DFT results

Crystal	Space group	Functional	Result
MnOsF<sub>6</sub>	R-3, #148	r²SCAN+U	volume 13.5 Å³/atom
beta-dialuminium titanium pentaoxide	-	HSE06	volume 10.1 Å³/atom
LiFeSe<sub>2</sub>	Pna2<sub>1</sub>, #33	HSE06	largest atomic moment 3.76 μB; magnetisation 0.00 T; lead of parallel spins over the best other order -320 meV per magnetic atom
Ba4Sb2O	I4mm	DD-r²SCANH with spin-orbit coupling	calculated band gap 1.26 eV
ordered Sr<sub>0.5</sub>Ca<sub>1.5</sub>Si	I-42d, #122	HSE06	calculated least direct gap 0.93 eV
K2RuN2	I4/mmm	PBE	net magnetic moment 0.00 μB/atom
LiFeRuO<sub>4</sub>	Imma, #74	r²SCAN+U	net magnetic moment 0.43 μB/atom
Rb<sub>2</sub>LiCoF<sub>6</sub>	R-3m, #166	r²SCAN+U	formation energy -2.79 eV/atom